DFT results

a T-phase (P42/nmc) ZrO2 (101) film with 5 layers of metal ions and vacuum on both sides (planes indexed using lattice constants 3.6, 3.6, 5.2 Å, after adsorption of 5 H2O on each face of the 45 Å² cell) was studied in r²SCAN+rVV10 (remark: not checked against measurements; some molecules are loosely bound and turn easily; sensitive to the arrangement of H), where its mean bond length of OH bound to 3 cations (at the face with the higher vacuum level) equals 2.36 Å, its mean Bader charge of OH bound to 3 cations (at the face with the higher vacuum level) equals -0.72 e, its mean Bader charge of H2O bound to no cations (at the face with the higher vacuum level) equals -0.01 e, its mean bond length of H2O bound to 1 cation (at the face with the higher vacuum level) equals 2.47 Å and its mean Bader charge of H2O bound to 1 cation (at the face with the higher vacuum level) equals -0.02 e.
Within r²SCAN+rVV10, a free-standing (011) film of 8 cation layers cut from polar orthorhombic (Pca21) Hf0.5Zr0.5O2 (polar axis c, Hf and Zr in alternate planes, with 5 H2O taken up on each face per 37 Å² cell) (remark: not checked against measurements) is found to have a mean bond length of OH bound to 3 cations (at the polarization's positive face) of 2.24 Å, a mean Bader charge of OH bound to 3 cations (at the polarization's positive face) of -0.69 e, a mean Bader charge of H2O bound to no cations (at the polarization's positive face) of -0.01 e, a mean bond length of H2O bound to 1 cation (at the polarization's positive face) of 2.28 Å and a mean Bader charge of H2O bound to 1 cation (at the polarization's positive face) of -0.01 e.
a vacuum-separated HfO2 (-101) slab containing 8 cation layers and constructed from the monoclinic structure (space group P21/c) (3 HF adsorbed on each surface per 35 Å² cell) was studied in r²SCAN+rVV10 (remark: not checked against measurements), where its mean bond length of OH bound to 3 cations (at the surface) equals 2.24 Å, its mean Bader charge of OH bound to 3 cations (at the surface) equals -0.66 e, its mean bond length of H2O bound to 1 cation (at the surface) equals 2.22 Å and its mean Bader charge of H2O bound to 1 cation (at the surface) equals 0.05 e.